Simulation summary

Ti2CrB6 [P6/mmm] | r2SCAN (remark: metallic, and in good metals electrons carry most of the heat) | B/G: 1.02 | longitudinal sound velocity v<sub>L</sub>: 11.0 km/s | speed of sound (transverse waves): 7.18 km/s | mean sound speed: 7.87 km/s | Debye temperature: 1158 K | minimum lattice thermal conductivity: 3.4 W/m-K
PdPt9Sb2 [P4/mmm] | r2SCAN (remark: metallic, and in good metals electrons carry most of the heat) | B/G: 4.41 | longitudinal sound velocity v<sub>L</sub>: 3.90 km/s | speed of sound (transverse waves): 1.63 km/s | mean sound speed: 1.84 km/s | Debye temperature: 217 K | minimum lattice thermal conductivity: 0.62 W/m-K
strontium rhodium arsenide Sr<sub>2</sub>Rh<sub>3</sub>As<sub>2</sub> [C2/m, no. 12] | r2SCAN (remark: metallic, and in good metals electrons carry most of the heat) | B/G: 2.77 | longitudinal sound velocity v<sub>L</sub>: 4.02 km/s | speed of sound (transverse waves): 1.98 km/s | mean sound speed: 2.23 km/s | Debye temperature: 241 K | minimum lattice thermal conductivity: 0.59 W/m-K
lanthanum magnesium germanide La<sub>4</sub>Mg<sub>3</sub>Ge [P4/mmm, no. 123] | r2SCAN (remark: metallic, and in good metals electrons carry most of the heat) | B/G: 1.86 | longitudinal sound velocity v<sub>L</sub>: 3.73 km/s | speed of sound (transverse waves): 2.09 km/s | mean sound speed: 2.32 km/s | Debye temperature: 222 K | minimum lattice thermal conductivity: 0.45 W/m-K
Ga2SbTe4 [P4/nnc] | r²SCAN+rVV10 | B/G: 1.27 | longitudinal sound velocity v<sub>L</sub>: 2.85 km/s | speed of sound (transverse waves): 1.77 km/s | mean sound speed: 1.95 km/s | Debye temperature: 183 K | minimum lattice thermal conductivity: 0.35 W/m-K
takedaite (Ca<sub>3</sub>B<sub>2</sub>O<sub>6</sub>) | r2SCAN | B/G: 2.51 | longitudinal sound velocity v<sub>L</sub>: 6.90 km/s | speed of sound (transverse waves): 3.52 km/s | mean sound speed: 3.94 km/s | Debye temperature: 520 K | minimum lattice thermal conductivity: 1.5 W/m-K
monoclinic SnK<sub>2</sub>Cl<sub>6</sub> | r²SCAN+rVV10 | B/G: 2.51 | longitudinal sound velocity v<sub>L</sub>: 3.01 km/s | speed of sound (transverse waves): 1.54 km/s | mean sound speed: 1.72 km/s | Debye temperature: 171 K | minimum lattice thermal conductivity: 0.38 W/m-K
Ca-Pt-Al compound CaPt<sub>6</sub>Al<sub>12</sub> [R-3m, no. 166] | r2SCAN (remark: metallic, and in good metals electrons carry most of the heat) | B/G: 1.82 | longitudinal sound velocity v<sub>L</sub>: 5.25 km/s | speed of sound (transverse waves): 2.96 km/s | mean sound speed: 3.29 km/s | Debye temperature: 381 K | minimum lattice thermal conductivity: 0.94 W/m-K
Ni-Ir-Pd compound Ni<sub>4</sub>IrPd<sub>3</sub> [I4/mmm, no. 139] | r2SCAN (remark: metallic, and in good metals electrons carry most of the heat) | B/G: 2.52 | longitudinal sound velocity v<sub>L</sub>: 5.12 km/s | speed of sound (transverse waves): 2.61 km/s | mean sound speed: 2.92 km/s | Debye temperature: 371 K | minimum lattice thermal conductivity: 1.0 W/m-K
Ga<sub>2</sub>FeGeO<sub>6</sub> [C2/c, no. 15] | r²SCAN+U | B/G: 2.43 | longitudinal sound velocity v<sub>L</sub>: 7.11 km/s | speed of sound (transverse waves): 3.66 km/s | mean sound speed: 4.10 km/s | Debye temperature: 554 K | minimum lattice thermal conductivity: 1.7 W/m-K
In<sub>2</sub>MnSeS<sub>3</sub> [P1, no. 1] | r²SCAN+rVV10 | B/G: 2.12 | longitudinal sound velocity v<sub>L</sub>: 3.66 km/s | speed of sound (transverse waves): 1.97 km/s | mean sound speed: 2.20 km/s | Debye temperature: 223 K | minimum lattice thermal conductivity: 0.49 W/m-K
Ba<sub>4</sub>Ge<sub>5</sub>Si<sub>2</sub> [P2/m, no. 10] | r2SCAN (remark: metallic, and in good metals electrons carry most of the heat) | B/G: 1.47 | longitudinal sound velocity v<sub>L</sub>: 4.03 km/s | speed of sound (transverse waves): 2.41 km/s | mean sound speed: 2.67 km/s | Debye temperature: 261 K | minimum lattice thermal conductivity: 0.53 W/m-K
SrTeO<sub>3</sub> [P2<sub>1</sub>/c, no. 14] | r2SCAN | B/G: 1.69 | longitudinal sound velocity v<sub>L</sub>: 4.10 km/s | speed of sound (transverse waves): 2.35 km/s | mean sound speed: 2.61 km/s | Debye temperature: 302 K | minimum lattice thermal conductivity: 0.74 W/m-K
zinc indium chromium sulfide ZnInCrS<sub>4</sub> [Imma, no. 74] | r2SCAN | B/G: 2.13 | longitudinal sound velocity v<sub>L</sub>: 5.64 km/s | speed of sound (transverse waves): 3.03 km/s | mean sound speed: 3.39 km/s | Debye temperature: 373 K | minimum lattice thermal conductivity: 0.89 W/m-K
Ca2IrGa2 [C2/m] | r2SCAN (remark: metallic, and in good metals electrons carry most of the heat) | B/G: 1.99 | longitudinal sound velocity v<sub>L</sub>: 3.98 km/s | speed of sound (transverse waves): 2.18 km/s | mean sound speed: 2.43 km/s | Debye temperature: 258 K | minimum lattice thermal conductivity: 0.59 W/m-K
lanthanum ruthenium silicide La<sub>2</sub>RuSi [Amm2, no. 38] | r2SCAN (remark: metallic, and in good metals electrons carry most of the heat) | B/G: 3.55 | longitudinal sound velocity v<sub>L</sub>: 3.51 km/s | speed of sound (transverse waves): 1.59 km/s | mean sound speed: 1.79 km/s | Debye temperature: 182 K | minimum lattice thermal conductivity: 0.43 W/m-K
indium iridium oxide In<sub>6</sub>IrO<sub>12</sub> [R-3, no. 148] | r2SCAN | B/G: 2.68 | longitudinal sound velocity v<sub>L</sub>: 5.77 km/s | speed of sound (transverse waves): 2.88 km/s | mean sound speed: 3.23 km/s | Debye temperature: 417 K | minimum lattice thermal conductivity: 1.2 W/m-K
Mg-Ru-Ir-Ga compound MgRuIr<sub>2</sub>Ga<sub>4</sub> [R-3m, no. 166] | r2SCAN (remark: metallic, and in good metals electrons carry most of the heat) | B/G: 3.17 | longitudinal sound velocity v<sub>L</sub>: 4.69 km/s | speed of sound (transverse waves): 2.21 km/s | mean sound speed: 2.49 km/s | Debye temperature: 305 K | minimum lattice thermal conductivity: 0.86 W/m-K
Y-Rh-Ir-Ga compound Y<sub>2</sub>Rh<sub>3</sub>IrGa<sub>4</sub> [P-4m2, no. 115] | r2SCAN (remark: metallic, and in good metals electrons carry most of the heat) | B/G: 4.35 | longitudinal sound velocity v<sub>L</sub>: 4.53 km/s | speed of sound (transverse waves): 1.90 km/s | mean sound speed: 2.15 km/s | Debye temperature: 245 K | minimum lattice thermal conductivity: 0.68 W/m-K
bismuth zinc oxide Bi<sub>4</sub>ZnO<sub>9</sub> [P2/c, no. 13] | r2SCAN | B/G: 2.29 | longitudinal sound velocity v<sub>L</sub>: 4.00 km/s | speed of sound (transverse waves): 2.10 km/s | mean sound speed: 2.35 km/s | Debye temperature: 287 K | minimum lattice thermal conductivity: 0.77 W/m-K
La<sub>4</sub>CaSi<sub>3</sub>O<sub>13</sub> [P6<sub>3</sub>, no. 173] | r2SCAN | B/G: 2.24 | longitudinal sound velocity v<sub>L</sub>: 6.16 km/s | speed of sound (transverse waves): 3.26 km/s | mean sound speed: 3.65 km/s | Debye temperature: 453 K | minimum lattice thermal conductivity: 1.2 W/m-K
Mo-Pd-Au compound MoPd<sub>9</sub>Au<sub>2</sub> [P4/mmm, no. 123] | r2SCAN (remark: metallic, and in good metals electrons carry most of the heat) | B/G: 3.32 | longitudinal sound velocity v<sub>L</sub>: 4.46 km/s | speed of sound (transverse waves): 2.07 km/s | mean sound speed: 2.33 km/s | Debye temperature: 279 K | minimum lattice thermal conductivity: 0.77 W/m-K
BaAu2Bi2 [P21/m] | r²SCAN+rVV10 (remark: metallic, and in good metals electrons carry most of the heat) | B/G: 3.35 | longitudinal sound velocity v<sub>L</sub>: 2.83 km/s | speed of sound (transverse waves): 1.31 km/s | mean sound speed: 1.47 km/s | Debye temperature: 144 K | minimum lattice thermal conductivity: 0.33 W/m-K
Ba-Ga-Bi compound BaGaBi<sub>2</sub> [C2/c, no. 15] | r²SCAN+rVV10 (remark: metallic, and in good metals electrons carry most of the heat) | B/G: 2.06 | longitudinal sound velocity v<sub>L</sub>: 2.63 km/s | speed of sound (transverse waves): 1.43 km/s | mean sound speed: 1.59 km/s | Debye temperature: 148 K | minimum lattice thermal conductivity: 0.30 W/m-K
Sc-Cu-Au compound Sc<sub>5</sub>CuAu<sub>4</sub> [P4/mmm, no. 123] | r2SCAN (remark: metallic, and in good metals electrons carry most of the heat) | B/G: 2.59 | longitudinal sound velocity v<sub>L</sub>: 4.23 km/s | speed of sound (transverse waves): 2.14 km/s | mean sound speed: 2.40 km/s | Debye temperature: 268 K | minimum lattice thermal conductivity: 0.67 W/m-K
Ti-Nb-Sn compound TiNb<sub>4</sub>Sn [Cmmm, no. 65] | r2SCAN (remark: metallic, and in good metals electrons carry most of the heat) | B/G: 2.77 | longitudinal sound velocity v<sub>L</sub>: 5.34 km/s | speed of sound (transverse waves): 2.63 km/s | mean sound speed: 2.96 km/s | Debye temperature: 334 K | minimum lattice thermal conductivity: 0.85 W/m-K
FeC4PH12Br4 [F-43m] | r²SCAN+rVV10 | B/G: 1.73 | longitudinal sound velocity v<sub>L</sub>: 2.56 km/s | speed of sound (transverse waves): 1.46 km/s | mean sound speed: 1.63 km/s | Debye temperature: 197 K | minimum lattice thermal conductivity: 0.50 W/m-K
Ti-Nb-In compound Ti<sub>3</sub>NbIn<sub>2</sub> [Cmmm, no. 65] | r2SCAN (remark: metallic, and in good metals electrons carry most of the heat) | B/G: 2.18 | longitudinal sound velocity v<sub>L</sub>: 5.19 km/s | speed of sound (transverse waves): 2.77 km/s | mean sound speed: 3.09 km/s | Debye temperature: 349 K | minimum lattice thermal conductivity: 0.86 W/m-K
vanadium antimonide V<sub>3</sub>Sb<sub>4</sub> [C2/m, no. 12] | r2SCAN (remark: metallic, and in good metals electrons carry most of the heat) | B/G: 1.45 | longitudinal sound velocity v<sub>L</sub>: 4.62 km/s | speed of sound (transverse waves): 2.77 km/s | mean sound speed: 3.06 km/s | Debye temperature: 329 K | minimum lattice thermal conductivity: 0.74 W/m-K
molybdenum nitride MoN<sub>2</sub> [P6<sub>3</sub>/mmc, no. 194] | r2SCAN | B/G: 1.61 | longitudinal sound velocity v<sub>L</sub>: 9.37 km/s | speed of sound (transverse waves): 5.46 km/s | mean sound speed: 6.06 km/s | Debye temperature: 854 K | minimum lattice thermal conductivity: 2.5 W/m-K
zirconium nickel germanide ZrNiGe [Pnma, no. 62] | r2SCAN (remark: metallic, and in good metals electrons carry most of the heat) | B/G: 1.80 | longitudinal sound velocity v<sub>L</sub>: 5.97 km/s | speed of sound (transverse waves): 3.37 km/s | mean sound speed: 3.75 km/s | Debye temperature: 448 K | minimum lattice thermal conductivity: 1.1 W/m-K
C<sub>10</sub>H<sub>10</sub>Ag<sub>3</sub>N<sub>3</sub>O<sub>12</sub>S<sub>2</sub> [Pc, no. 7] | r²SCAN+rVV10 | B/G: 2.99 | longitudinal sound velocity v<sub>L</sub>: 3.73 km/s | speed of sound (transverse waves): 1.79 km/s | mean sound speed: 2.02 km/s | Debye temperature: 274 K | minimum lattice thermal conductivity: 0.85 W/m-K